Computed values

With HSE06 on r2SCAN geometries, we obtain for an O atom (bonded to 1 In, 2 Ga and 1 Zn; to 1 In, 1 Ga and 2 Zn without the defect; 3.51 Å from the defect) at interstitial H (charge -1; as a hydroxyl; nearest metals In at 2.6 Å, Zn at 2.6 Å, Ga at 3.0 Å, Ga at 3.0 Å and Ga at 3.1 Å) in low-density amorphous InGaZnO<sub>4</sub> (5.24 g/cm³) (remark: such values missed their lab check; a learned potential made the glass; metals trap two of the electrons, and in HSE06 such forms are almost never as stable as charge +1) a ¹⁷O quadrupolar coupling constant C_Q of -2.51 MHz.

Calculations on Cl on N's site in wurtzite AlN (P63mc) (in its lowest form at each charge) with hybrid DFT (HSE06) (remark: not checked against measurements) yield a lowest principal value of the elastic dipole tensor for q = +2, E<sub>F</sub> = E<sub>VBM</sub> (positive = expansive) of 10.2 eV, an intermediate principal double-force moment of the defect (elastic dipole, positive = expansive), charge +2, Fermi level at the top of the valence band of 10.2 eV and a largest eigenvalue of the defect force-dipole tensor at charge +2, with the Fermi level at the valence band edge (positive when the defect expands the lattice) of 24.7 eV.

Calculations on the etch step (*Ge)3GeH + HF(g) → (*Ge)2GeHF + *GeH (HF breaking the Ge-Ge back bond) on Ge(111), with one H on each top Ge atom (1.25 nm² cell) with r2SCAN+rVV10 yield a Ge-F distance at the transition state (a bond that the reaction forms) of 2.02 Å, a Ge-H distance at the transition state (a bond that the reaction forms) of 1.79 Å, a scissile F–H bond length in the transition structure of 1.14 Å, a TS bond distance of the Ge–Ge bond cleaved in the reaction of 3.17 Å and a ν<sub>imag</sub>(TS) (lower bound) of 610 1/cm.

With DFT (r2SCAN), we obtain for an In atom (bonded to 5 O; to 6 O without the defect; 2.64 Å from the defect) at an O vacancy (charge 0; the missing O was bonded to 3 In; nearest metals In at 1.5 Å, In at 1.9 Å, In at 2.6 Å, In at 3.0 Å and In at 3.5 Å) in amorphous mixed oxide of indium, gallium and zinc in the atomic proportions 10:1:1 (remark: not checked against measurements; a learned potential made the glass; with the core hole its sign may differ) an In 1s binding energy shift in the initial-state approximation, relative to the In mean in the pristine film of 0.16 eV and an In 1s BE shift (initial state only, same atom, defective minus pristine) of 0.27 eV.

Calculations on an O atom (bonded to 1 In and 2 Ga; 3.78 Å from the defect) at an O vacancy holding two H (charge +2; as one H on metal and a hydroxyl; the missing O was bonded to 2 In, 1 Ga and 1 Zn; nearest metals Zn at 2.0 Å, Ga at 2.1 Å, In at 2.5 Å, In at 2.9 Å and Ga at 3.2 Å) in amorphous In-Ga-Zn oxide (In:Ga:Zn = 1:2:1) with DFT (r2SCAN) (remark: not checked against measurements; a learned potential made the glass; without the cell's charged background, about 0.2 eV higher per unit of positive charge; with the core hole its sign may differ) yield an O 1s binding energy shift in the initial-state approximation, relative to the O mean in the pristine film of 0.09 eV and an O 1s BE shift (initial state only, same atom, defective minus pristine) of 0.31 eV.

Calculations on an O vacancy defect near the interface of an amorphous Al<sub>2</sub>O<sub>3</sub> film with a β-Ga<sub>2</sub>O<sub>3</sub>(-201) substrate (at a depth of 1.9 Å in amorphous Al<sub>2</sub>O<sub>3</sub> from interface 2, 3-fold coordinated by Al) with hybrid DFT (HSE06) (remark: one site in one model) yield a net spin magnetic moment in charge state +1 of 1 μ_B, a nearest Al–Al spacing across the vacancy for q = +1 of 3.07 Å and a largest atomic Hirshfeld spin population, on Al, charge state +1 of 0.36 μ_B.

Calculations on hexagonal MoS<sub>2</sub> (2H, P63/mmc) with 12.5% Ta occupancy of the Mo site (2.3×10²¹ Ta atoms/cm³) (neutral dopants periodically arranged in the layered bulk, cell fixed to the undoped r2SCAN+rVV10 one, spin-orbit interaction omitted) with LAK on r2SCAN+rVV10 geometries (remark: the same calculation in HSE06 missed its lab check; the band is ill-defined at some k-points) yield a hole conductivity effective mass of 0.927 m0 and an unscreened plasma frequency of 1.85 eV.

Calculations on the reaction O-H* + MoCl5 → O-MoCl4* + HCl at a full inhibitor layer of dichlorodimethylsilane (bound by SiMe2Cl2 + H* → SiC2H6Cl* + HCl; 2.8 per nm²), less one molecule per cell, on a-SiO<sub>2</sub> with an OH site density of 4.1 sites/nm² (slab cell with a surface area of 1.45 nm²) with r2SCAN+rVV10 (remark: not checked against measurements; one patch of a glass that a learned potential made; the slab has a lower form) yield a saddle-point energy relative to the isolated reactants of 0.25 eV, an activation barrier from the adsorbed state of 0.92 eV, a change in transition-state energy on inhibition, inhibited minus uninhibited, most favourable site on each surface of 0.66 eV, a ΔE<sub>rxn</sub> (separated reactants → adsorbed products) of -0.37 eV and a ΔE<sub>rxn</sub> (separated reactants → separated products) of -0.07 eV.

With r2SCAN-D4//ωB97X-D3(BJ), we obtain for gaseous Rh(OH)2⁻ (triplet, anion of: dihydroxorhodium) (remark: the singlet is spin-contaminated, so the true gap is probably about twice this) a ΔE<sub>elec</sub>(singlet − triplet) of 0.38 eV.

With r2SCAN+rVV10, we obtain for a free-standing (001) film of 6 cation layers cut from brookite (Pbca) TiO2 (indexed on a 9.2 × 5.4 × 5.1 Å cell, in-plane lattice relaxed, with areas as cut, bare) (remark: this method missed its lab check) a (d_1,2 − d<sub>bulk</sub>)/d<sub>bulk</sub> for cation planes numbered from the surface (mean over both sides of the slab) of 8.9 %, a (d_2,3 − d<sub>bulk</sub>)/d<sub>bulk</sub> for cation planes numbered from the surface (mean over both sides of the slab) of -1.1 % and a (d_3,4 − d<sub>bulk</sub>)/d<sub>bulk</sub> for cation planes numbered from the surface (mean over both sides of the slab) of -0.8 %.

With DFT (r2SCAN), we obtain for Al (Fm-3m, no. 225) (pulled along [100] under a steady isostatic pressure of 8 GPa, otherwise free to deform, stress and strain zeroed after pressurization) a H(ε = 1%) − H(ε = 0) in tension of 0.6 meV/atom, a H(ε = 2.5%) − H(ε = 0) in tension of 3.8 meV/atom, a H(ε = 5%) − H(ε = 0) in tension of 14.8 meV/atom, a H(ε = 7.5%) − H(ε = 0) in tension of 32.2 meV/atom, a H(ε = 10%) − H(ε = 0) in tension of 55.4 meV/atom and a H(ε = 12.5%) − H(ε = 0) in tension of 83.7 meV/atom.

With ωB97M-V//r2SCAN+rVV10, we obtain for H<sub>2</sub>(ads) on freestanding ML-MoS<sub>2</sub> (coverage 0.72 × 10¹⁴ cm⁻², molecular state) (remark: not checked against measurements) an E<sub>ads</sub> (negative for stable adsorption) of -0.05 eV.

Calculations on a Zn atom (bonded to 4 O at 1.94 to 2.10 Å) in amorphous In-Ga-Zn oxide (In:Ga:Zn = 1:1:2) (defect-free, quenched sample 6) with HSE06 on r2SCAN geometries (remark: such values missed their lab check; a learned potential made the glass; the sign means little, as η is near 1) yield a QCC C_Q for Zn-67 of -17.9 MHz.

With RPBE + transition-state theory with r2SCAN vibrations, we obtain for the aluminum adatom on the aluminum-terminated (101) face of D0_22-type Al<sub>3</sub>V (bulk-terminated, minimum-surface-energy termination) (remark: the same calculation in r2SCAN missed its lab check on pure metals' adatoms; this ideal face wouldn't be stable in equilibrium) a log10 of the defect diffusion coefficient along [010] in cm²/s at 300 °C of -8.6.

With transition-state theory on r2SCAN+rVV10, we obtain for the reaction O-[C6H11]* + MoCl5 → O-MoCl4* + [C6H11]Cl at a full inhibitor layer of 3-hexyne (bound by hexyne + H* → C6H11*; 2.5 per nm²) on a-HfO<sub>2</sub> with an OH site density of 6.7 sites/nm² (lateral cell area 1.19 nm², under 10 Pa of gas) (remark: not checked against measurements; an unconfirmed saddle; one patch of a glass that a learned potential made; the adsorbed precursor is ionized, so this holds only at about one per cell; with estimated vibrations) a log10 of the frequency factor for reaction of the adsorbed molecule in s⁻¹ at 400 °C of 11.8 and a log10 of the forward rate constant from the adsorbed state (s⁻¹) at 400 °C of -0.5.

Calculations on the reaction HCHO* → CH2* + O* on Mo(110) with harmonic transition-state theory on optB88-vdW//rev-vdW-DF2 (remark: the same calculation in rev-vdW-DF2 missed its lab check on barriers) yield a base-10 logarithm of the forward reaction rate constant in s⁻¹ at 200 °C of 9.5, a base-10 logarithm of the forward reaction rate constant in s⁻¹ at 300 °C of 10.1, a base-10 logarithm of the forward reaction rate constant in s⁻¹ at 400 °C of 10.6, a log10 of the site-normalized backward rate constant in s⁻¹ at unit coverages, 300 °C of -4.9 and a log10 of the reactive sticking coefficient at 300 °C of 0.0.